Within r2SCAN, orthorhombic CuInSeS in I212121, #24 is found to have an enthalpy of formation of -0.59 eV atom⁻¹.

rhombohedral Ca2Pt3O8 in R-3m, #166 was studied in r2SCAN, where its G equals 47 GPa and its Young modulus equals 126 GPa.

Within r2SCAN+rVV10, tetragonal MgSn4Te5 in I4/m, #87 is found to have a volume per atom of 30.7 Å3/atom.

Within r2SCAN+rVV10, trigonal InZrI3 in P-31m, #162 is found to have an enthalpy of formation of -0.76 eV atom⁻¹.

Within r2SCAN, monoclinic La2Fe2Si2N in C2/m, #12 is found to have a G of 50 GPa and a Young modulus of 126 GPa.

tetragonal Ge3As4 in I-42m, #121 was studied in HSE06, where its calculated lowest direct bandgap equals 0.56 eV.

rhombohedral Ca2TiGeO6 in R3, #146 was studied in HSE06, where its enthalpy of formation equals -2.75 eV atom⁻¹.

trigonal DyCu2BS4 in P3121, #152 was studied in r2SCAN, where its enthalpy of formation equals -0.98 eV atom⁻¹.

The (001) facet of orthorhombic NaC6 in Pmmm, #47 was studied in r2SCAN, where its surface energy γ equals 0.12 J/m^2.

monoclinic diphosphorus triselenide in P21/c, #14 (temperature: 600, bands: hse06, doping: 21) was studied in Boltzmann transport at a constant relaxation time (r2SCAN's bands fitted to HSE06's, with spin-orbit coupling), where its CRTA Seebeck coefficient α at an n-type doping level of 10²¹ cm⁻³ and 600 K equals -118 μV/K, its electron conductivity effective mass at n = 10²¹ cm⁻³ and 600 K equals 1.93 m_e, its Fermi surface complexity factor at an electron concentration of 10²¹ cm⁻³ and 600 K equals 1.2, its maximum n-type power factor at 600 K (τ = 10 fs) equals 23.1 μW/(cm K²), its doping-optimised n-type power factor along the most favourable axis at 600 K for a 10 fs scattering time equals 23.9 μW/(cm K²) and its n-type power factor anisotropy at 600 K (best-axis peak over worst-axis value at the same doping) equals 1.1.

Within r2SCAN, cubic Sr3Al2Si3O12 in Ia-3d, #230 (remark: the crystal is unstable) is found to have an energy liberated by reaction with solid H2O of 1.78 eV per molecule.

The (100) facet of monoclinic BiTa3O9 in Pc, #7 was studied in r2SCAN, where its surface energy γ equals 0.90 J/m^2.

BaWO3F2 in P21 was studied in HSE06, where its ε∞ equals 2.88, its minimum optical phonon frequency at q = 0 equals 56 cm⁻¹ and its top of the phonon spectrum at Γ with the LO–TO correction applied equals 1002 cm⁻¹.

Sc2SiS in Cmcm was studied in r2SCAN, where its G equals 71 GPa and its Young modulus equals 173 GPa.

The (100) facet of tetragonal Sc2Ni2GeTe in I-42d, #122 (spin-unpolarized) was studied in r2SCAN, where its surface energy γ equals 1.41 J/m^2.

Th3As4 in Pnma was studied in HSE06, where its volume per atom equals 26.9 Å3/atom.

Within PBEsol, tetragonal Mg2Ni3Cd3 in P4/mmm, #123 is found to have an enthalpy of formation of -0.05 eV atom⁻¹.

Within r2SCAN, Cu4Mg2HfTiO8 in C2 is found to have a calculated E_gap of 1.69 eV.

Within r2SCAN, monoclinic LaAl3O6 in C2/m, #12 is found to have a net spin moment of 0.00 μ_B/atom.

gamma-magnesium orthogermanate (temperature: 150) was studied in r2SCAN, where its lattice thermal conductivity along [001] at 150 K obtained by solving the BTE with r2SCAN force constants equals 104.27 W/m·K.

cubic Sc2TcAg in Fm-3m, #225 was studied in r2SCAN, where its ρ_calc equals 6.83 g/cm³, its signed distance to the hull of all other phases (positive above) equals 71 meV/atom, its cohesive energy of the solid equals 4.53 eV atom⁻¹ and its DOS(EF) equals 0.46 per eV per atom.

tetragonal LiBaAgSiTe4 in I-4, #82 was studied in HSE06+D3, where its net spin moment equals 0.00 μ_B/atom.

Within r2SCAN+U, Zn2WO4 in C2/c is found to have a calculated lowest direct bandgap of 1.50 eV.

The (10-12) surface of Ti2MoC3 in P63/mmc was studied in r2SCAN, where its surface energy γ equals 2.69 J/m^2.